Simulation summary

Cd4Te3Se (space group No. 215); SCAN (remark: doubtful: it includes the strain energy of another functional's geometry); ΔH_mix relative to CdTe (F-43m) and CdSe (F-43m) 11.63 meV atom⁻¹
Cd2TeSe (space group No. 115); DFT (LDA); ΔH_mix relative to CdTe (F-43m) and CdSe (F-43m) 13.98 meV atom⁻¹
Cd4TeSe3 (space group No. 215); DFT-HSE06 (remark: doubtful: it includes the strain energy of another functional's geometry); ΔH_mix relative to CdTe (F-43m) and CdSe (F-43m) 12.12 meV atom⁻¹